DFT-LDA gives KBaBO3 (No. 12) a calculated bandgap energy of 3.32 eV.